formula  space group  system  method  remark  result
symmetric Σ59 [1-10] (553) tilt grain boundary of fcc-Ir  -  -  PBEsol  the same calculation in r2SCAN missed its lab check  grain boundary energy 1.669 J/m²
beta-Si3N4  P63/m  S on N's site, charge -2, spin 1/2, on the N site with 3 Si at a mean 1.74 Å, about C1 symmetry, nucleus: Si with 4 N at 1.69 to 1.75 Å, 5.46 Å from the atom with the most spin  PBEsol on HSE06 geometries  this charge is never the stable one; the isotropic part lacks core polarization  isotropic ²⁹Si hyperfine coupling a -21.0 MHz; axial ²⁹Si hyperfine coupling b (A∥ = a + 2b) -1.08 MHz
reaction Sc(MeCp)3* → Sc(cyclo[C(CH2)CHCHCHCH])(MeCp)2* + H* on Al/Sc-terminated Al3Sc(111)  -  -  optB88-vdW//rev-vdW-DF2  the same calculation in rev-vdW-DF2 missed its lab check  activation barrier from the adsorbed reactant 1.23 eV; energy of the transition state relative to the gas-phase reactant -0.48 eV
polar o-ZrO2 co-doped on the cation sublattice with Zn (3.12%) and W (3.12%)  -  stress-free, one quasi-random Zr30ZnWO64 cell, single domain, axis 1 the long one and 3 along the polarization as counted from fluorite  PBEsol  not checked against measurements  elastic constant C11 335 GPa; elastic constant C22 360 GPa; elastic constant C33 352 GPa; elastic constant C23 121 GPa; elastic constant C13 102 GPa; elastic constant C12 132 GPa
CH3CCHC(CH2)O(a) → CH3CCHCCH2(a) + O(a) on the Al-terminated (001) face of θ-CuAl2  -  -  RPBE//rev-vdW-DF2  not checked against measurements  reaction energy (each species adsorbed separately) -1.34 eV
gaseous TiOCl⁻  -  triplet, anion of: chlorooxotitanium  ωB97X-D3(BJ)  -  harmonic wavenumber (mode 1 of 3 in ascending order) 143 cm-1; harmonic wavenumber (mode 2 of 3 in ascending order) 332 cm-1; harmonic wavenumber (mode 3 of 3 in ascending order) 975 cm-1
rutile GeO2  P42/mnm  Zn on Ge's site, in the growth that favours it most, with chemical potentials relative to the elements of -2.32 eV for Zn and -3.25 eV for Ge  r2SCAN with HSE06 band edges + a polaron self-interaction correction  not checked against measurements  formation energy with Fermi level at valence band top (charge -1) 4.47 eV
substitutional Hf on the Se site in freestanding 2H-WSe2 monolayer  -  -  r2SCAN+rVV10  such values missed their lab check  transition level above valence band (+1/0) 0.02 eV; transition level below conduction band (+1/0) 1.68 eV; transition level relative to the vacuum level (+1/0) -5.32 eV
gas-phase dissociation Rh(PMe3) → Rh + PMe3  -  -  r2SCAN-D4//ωB97X-D3(BJ)  not checked against measurements; a ground state's spin is unsure; an atom's spin-orbit lowering may be too small  bond dissociation energy at 0 K 2.28 eV
wurtzite AlN with Mg on 4.17% of the cation sites and O on 4.17% of the anion sites  -  stress-free, one quasi-random Al46Mg2N46O2 cell  LDA  -  longitudinal sound speed along c at open circuit 10.77 km/s
an O vacancy with added NH near the interface of amorphous SiO2 on amorphous InGaZnO4  -  6.4 Å into the amorphous InGaZnO4 from interface 1  HISS  one site in one model; the passivant doesn't stay bonded at the defect; includes a wider rearrangement of the stack; an unsure charge correction; the same calculation in HSE06 missed its lab check  transition level above valence band of amorphous InGaZnO4 (+4/+3) 1.51 eV; transition level above valence band of amorphous InGaZnO4 (+3/0) 2.33 eV
GaP  -  P vacancy, charge +2, spin 1/2, about C3v symmetry, nucleus: P with 4 Ga at 2.35 to 2.37 Å, 5.77 Å from the atom with the most spin, mean of 6 alike  PBEsol on HSE06 geometries  this charge is never the stable one; the isotropic part lacks core polarization; in a test radical the isotropic part was over 25% off the all-electron value  isotropic ³¹P hyperfine coupling a 15.1 MHz; axial ³¹P hyperfine coupling b (A∥ = a + 2b) 1.27 MHz
Si(nPr)(OMe)3 adsorbed on TiN(111), with a full layer of O in the places of the next N, and H on one O in three  -  coverage 0.62 per nm², intact  r2SCAN+rVV10  an idealized termination  shortest hydrogen bond (O-H···O, from the surface's H to the acceptor) 1.75 Å; largest change in Si-O bond length on adsorption 0.025 Å; largest change in C-O bond length on adsorption 0.019 Å
amorphous multicomponent oxide with In, Ga and Zn cations in a mole ratio of 1:3:2  -  Ga atom (bonded to 4 O; 3.33 Å from the defect) at interstitial H (charge +1; as a hydroxyl; nearest metals Ga at 2.3 Å, Zn at 2.4 Å, Zn at 2.7 Å, Zn at 2.7 Å and Ga at 3.2 Å)  HSE06 on r2SCAN geometries  such values missed their lab check; a learned potential made the glass; the sign means little, as η is near 1  quadrupole coupling C_Q of ⁷¹Ga -17.0 MHz
amorphous multicomponent oxide with In, Ga and Zn cations in a mole ratio of 3:1:2  -  O atom (neighbours Zn at 1.92 Å (which has 4 O), Zn at 1.97 Å (4 O), Zn at 2.06 Å (5 O), In at 2.14 Å (5 O)), defect-free, quenched sample 3  HSE06 ΔSCF on r2SCAN geometries  not checked against measurements; a learned potential made the glass  core-level O 1s binding-energy shift (relative to its element's mean in the defect-free film) -0.40 eV
the gas-phase dissociation Te2 → Te + Te  -  parent molecule: ditellurium  CCSD(T)//ωB97X-D3(BJ)  not checked against measurements  bond dissociation energy at 0 K 2.24 eV
gas-phase ion-pair formation e⁻ + GaMe2(SMe) → GaMe(SMe)⁺ + CH3⁻ + e⁻  -  -  CCSD(T)//ωB97X-D3(BJ)  not checked against measurements  thermochemical threshold energy at 0 K 9.59 eV
amorphous phase of InGaZnO4 (3 K/ps quench)  -  H atom (of a hydroxyl; nearest O at 0.988 and 1.82 Å; its O has Zn at 2.11 Å (which has 5 O), In at 2.24 Å (6 O), Zn at 2.48 Å (5 O)) at interstitial H (charge -1; as a hydroxyl; nearest metals In at 2.5 Å, In at 2.5 Å, In at 2.7 Å, Zn at 2.8 Å and Zn at 2.8 Å)  r2SCAN  such values missed their lab check, which had only other elements; a learned potential made the glass; it may ionize in a larger cell; metals trap two of the electrons, and in HSE06 such forms are almost never as stable as charge +1; includes a lasting rearrangement of the glass  quadrupole coupling C_Q of ²H 0.220 MHz; field-gradient asymmetry η 0.07
the reaction CH3O* → CH3* + O* on Al-terminated RuAl(100)  -  -  rev-vdW-DF2  -  C-O distance in the transition state (breaking bond) 2.23 Å; magnitude of the transition state's imaginary frequency (rigid slab) 366 cm-1; net Bader charge on the adsorbate in the transition state -1.53 e; zero-point correction to the forward barrier -0.15 eV
conversion of adsorbed H2O and adsorbed iodine into adsorbed HI and adsorbed OH on Al/Rh-terminated RhAl(110)  -  -  r2SCAN+rVV10//rev-vdW-DF2  not checked against measurements  reaction energy (each species adsorbed separately) 1.26 eV
pair of neutral Hg and Bi atoms in vacuum  -  lowest electronic state found, relative to the separate atoms  scalar-relativistic r2SCAN  not checked against measurements; lacks spin-orbit coupling, which matters here  interaction energy (1.2 Å apart) 179.8 eV; interaction energy (1.3 Å apart) 118.1 eV; interaction energy (1.4 Å apart) 77.19 eV; interaction energy (1.5 Å apart) 50.62 eV; interaction energy (1.6 Å apart) 33.26 eV; interaction energy (1.8 Å apart) 14.32 eV
a bilayer of α-In2Se3-type Ga2S3 (fourfold side up) on α-In2Se3-type Ga2S3 (fourfold side down) with its upper layer shifted 7/12 of the cell's long diagonal from AbBcA AbCcA stacking  -  sites lettered from the bottom, anions in capitals, AbBcA BcAaB is at 1/3  r2SCAN+rVV10  not checked against measurements  energy relative to AbBcA BcAaB stacking 11.58 meV per unit cell; interlayer spacing between the facing atomic planes 3.232 Å
pair of neutral Ar and K atoms in vacuum  -  lowest electronic state found, head-on collision, by centre-of-mass energy  scalar-relativistic Hartree-Fock  not checked against measurements  distance of closest approach (at 1000 eV) 0.4632 Å; distance of closest approach (at 3000 eV) 0.2992 Å
Ti(C2H5)I3_ad → Ti(C2H4)I3_ad + H_ad on Al-terminated γ-TiAl (110)  -  -  harmonic transition-state theory on RPBE//rev-vdW-DF2  may include the slab's own magnetism; further bonds break past the saddle  log10 of the forward rate constant in s⁻¹ (200 °C) 5.0; log10 of the forward rate constant in s⁻¹ (300 °C) 6.4; log10 of the forward rate constant in s⁻¹ (400 °C) 7.4; log10 of the backward rate constant in s⁻¹ (300 °C, per site at unit coverages) 7.7
decomposition of surface-bound CHCHC(CHC)CHCH to surface-bound CHCHC(CHC)CHC and hydrogen adatom on Ni(111)  -  -  optB88-vdW//rev-vdW-DF2  not checked against measurements  reaction energy (each species adsorbed separately) -0.01 eV
the aqueous oxidation of the Ge-H bond of GeH(SiH3)(OH)-H (a cluster model of SiGe) by H2O2  -  3 further explicit waters, etchant at 1 mol/L, one-step oxidation  PBE0-D3(BJ)/SMD//B3LYP-D4  this method missed its lab check; the change with temperature is unreliable; B3LYP-D4 and ωB97M-V disagree, so the saddle may be misplaced; ωB97M-V's barriers for Ge and SiGe are far above those from measured etch rates  log10 of the Eyring rate per bond in s⁻¹ (80 °C, 1 mol/L of etchant) -7.3
tetragonal (P42/nmc) ZrO2 with Ba on 3.12% of the cation sites and compensating vacancies on 1.56% of the O sites  -  clamped to the polar phase's (001) plane at -2% biaxial strain, in its own lowest orientation, one quasi-random Zr31BaO63 cell  r2SCAN+rVV10  -  volume per cation site 33.72 Å³; mean in-plane stress (positive if tensile) -3.8 GPa
product complex of the gas-phase protolysis CoCp(CO)2 + HCOOH → Co(HCOO)(CO)2 + CpH  -  singlet  r2SCAN-D4//ωB97X-D3(BJ)  not checked against measurements  enthalpy at 298 K relative to the separated reactants 41.6 kJ/mol
wurtzite Al0.75Sc0.25N doped with 12.5% B on the cation sites  -  stress-free, one quasi-random Al30Sc12B6N48 cell, single domain  r2SCAN+rVV10  this method missed its lab check  piezoelectric constant d33 19.9 pm/V; piezoelectric constant d31 -7.1 pm/V; piezoelectric constant d15 -2.0 pm/V; piezoelectric constant d33,f of a clamped film (along c) 12.06 pm/V
the gas-phase reaction SbH2(nPr) → SbH3 + propene  -  -  transition-state theory on PBE0-D3(BJ)  not checked against measurements  log10 of the high-pressure rate constant in s⁻¹ (200 °C) -12.4; log10 of the high-pressure rate constant in s⁻¹ (300 °C) -7.8; log10 of the high-pressure rate constant in s⁻¹ (400 °C) -4.6
interstitial hydrogen in amorphous gallium zinc oxide (Ga:Zn = 1:5)  -  150-atom sample no. 4  HSE06 + transition-state theory with r2SCAN prefactors  a learned potential made the glass; the activation energy is too high, to judge by measurements  log10 of the defect's diffusivity in cm²/s (at 100 °C, Fermi level at the conduction band minimum, with trapping at charge -1) -15.5; log10 of the defect's diffusivity in cm²/s (at 200 °C, Fermi level at the conduction band minimum, with trapping at charge -1) -12.6; log10 of the defect's diffusivity in cm²/s (at 300 °C, Fermi level at the conduction band minimum, with trapping at charge -1) -10.6; log10 of the defect's diffusivity in cm²/s (at 400 °C, Fermi level at the conduction band minimum, with trapping at charge -1) -9.3
free-standing Hf0.5Zr0.5O2 slab (parent phase: polar orthorhombic Pca21, orientation: (110), cation layers: 8)  -  polar axis c, Hf and Zr in alternate planes, with 2 × (O replaced by 2 F) on each face per 37 Å² cell  r2SCAN+rVV10  not checked against measurements  spacing between cation layers 1 and 2 (counted from the surface, mean of both faces) 1.636 Å; spacing between cation layers 2 and 3 (counted from the surface, mean of both faces) 2.024 Å; spacing between cation layers 3 and 4 (counted from the surface, mean of both faces) 1.616 Å; spacing between cation layers 4 and 5 (counted from the surface, mean of both faces) 2.035 Å